Q: What does r2SCAN ΔSCF on r2SCAN+rVV10 geometries give for a surface N atom (bonded to 2 H and Si, and to Zr of the adsorbate; donating an H bond to N; level with the adsorbate-free surface's top heavy atom; one of 2 alike) beside intact adsorbed ZrCl4 on β-Si₃N₄(101̄0) surface with 4.5 NH₂ and 4.5 NH groups per nm² (surface coverage 0.76 nm⁻²) (remark: its lab check passed, but had no case like this)?
A: The N 1s binding energy (referenced to the vacuum level of the adsorbate-free surface, calibrated to one measured line) is 402.70 eV, the ΔEB(N 1s) relative to the substrate line is 1.36 eV, the N 1s initial-state shift vs. the substrate line is 0.88 eV and the screening component of the substrate-referenced nitrogen 1s binding-energy shift is 0.48 eV.

Task: estimate the PBEsol ΔSCF on r2SCAN geometries result for an added N atom (bonded to 4 W at 1.90 to 2.17 Å; in the electrode's outer plane that the polarization points towards) at interstitial N (in the electrode's outer plane that the polarization points towards) in a stack of W(001)/o-Hf₀.₅Zr₀.₅O₂/W(001) heterostructure with excess O at an areal density of 6.0 nm⁻² (remark: atoms' shifts narrowly missed their lab check; one small model of the interface; the stack has a lower, rebuilt form; atoms move off their sites; the oxide's binding energies are probably too high).
Answer: N 1s BE (vs. EF, calibrated to one measured line) 397.80 eV

Q: What does HSE06 ΔSCF on r2SCAN+rVV10 geometries give for an N atom (bonded to 2 H and C, and to Si of the surface) of intact adsorbed BuNH2 on a-SiO₂ with F coverage of 4.1 nm⁻² (surface coverage 0.69 nm⁻²) (remark: its lab check passed, but had no case like this; one small patch, and a learned potential made the glass; the surface is metastable, as it has a lower form)?
A: The N 1s binding energy (referenced to the vacuum level of the adsorbate-free surface, calibrated to one measured line) is 407.38 eV.

Q: What does PBEsol ΔSCF on r2SCAN+rVV10 geometries give for an N atom (bonded to 2 C and Ta, and to Ni of the surface) of intact adsorbed Ta(NtBu)(NEt2)3 on bare NiSi (010) substrate (Pnma axes, b < a, c) (surface coverage 0.44 nm⁻²) (remark: its lab check passed, but had no case like this; the thin slab distorts; the surface is metastable, as it has a lower form)?
A: The N 1s binding energy (referenced to the Fermi level, calibrated to one measured line) is 398.67 eV.